DFT results

1. AlB2-type TaB2 [P6/mmm]: DFT (LDA) N(E) within ~0.4 eV of EF 0.337 states/eV per atom
2. beta1-Cu3Al, Ir substitutional on Al, substituted fraction x = 1/8: DFT (LDA) N(E) within ~0.4 eV of EF 0.288 states/eV per atom
3. Pd3AuSn2Sb6 [#148]: DFT-HSE06 N(E) within ~0.4 eV of EF 0.384 states/eV per atom
4. Al3PAs2 [#12]: DFT-PBEsol N(E) within ~0.4 eV of EF 0.347 states/eV per atom, G_VRH 41.73 GPa, isotropic Young's modulus in the Voigt–Reuss–Hill (VRH) scheme 109.2 GPa, Hill-averaged Poisson ratio 0.308, longitudinal sound speed in the polycrystalline material 6.002 km s⁻¹, vt (polycrystal) 3.160 km s⁻¹
5. Cu3Au-type Ni3In: DFT-HSE06 N(E) within ~0.4 eV of EF 0.316 states/eV per atom, spin polarisation of the electronic states near the Fermi level -14.07 %, largest atomic spin magnetic moment 0.563 Bohr magnetons
6. Zr10Ga3Bi3 [P-62m], neutral Ga vacancy, 32-atom cell: HSE03 N(E) within ~0.4 eV of EF 0.612 states/eV per atom
7. MgHf4S8 [C2/m], neutral S vacancy (site 1 of 3), 26-atom cell: AM05 N(E) within ~0.4 eV of EF 0.409 states/eV per atom
8. Ti2TaFe [#123]: r2SCAN+rVV10 N(E) within ~0.4 eV of EF 0.766 states/eV per atom
9. NbW2Ge2Si4 [#42]: DFT-r2SCAN N(E) within ~0.4 eV of EF 0.218 states/eV per atom
10. Y5Ge3 [#193], Li substitutional on Ge, doped with 16.7% lithium: SCAN N(E) within ~0.4 eV of EF 0.747 states/eV per atom
11. Fe4Pt3Ni [#12], Co substitutional on Pt (next to 8 Fe, 2 Ni and 2 Pt), doped with 16.7% cobalt: DFT-r2SCAN N(E) within ~0.4 eV of EF 0.643 states/eV per atom, spin polarisation of the electronic states near the Fermi level -60.93 %, net spin magnetic moment per cell 29.71 Bohr magnetons, largest atomic spin magnetic moment 3.284 Bohr magnetons
12. Mg2ScZn [F-43m], neutral Mg vacancy (next to 4 Mg and 4 Sc), 32-atom cell: DFT (LDA) N(E) within ~0.4 eV of EF 0.506 states/eV per atom
13. ScCuSnSe2Te [#63], Ga substitutional on Sn, substituted fraction x = 1/6: DFT-PBEsol N(E) within ~0.4 eV of EF 0.185 states/eV per atom
14. YRu2CP [C2/c]: AM05 N(E) within ~0.4 eV of EF 0.368 states/eV per atom
15. Y3Ru3Ga8 [#12], Cu substitutional on Ru (4-fold site), substituted fraction x = 1/6: r2SCAN+rVV10 N(E) within ~0.4 eV of EF 0.476 states/eV per atom
16. Nb2Pd9Sb [P4/mmm], neutral Pd-on-Nb antisite, 24-atom cell: DFT-PBEsol N(E) within ~0.4 eV of EF 0.540 states/eV per atom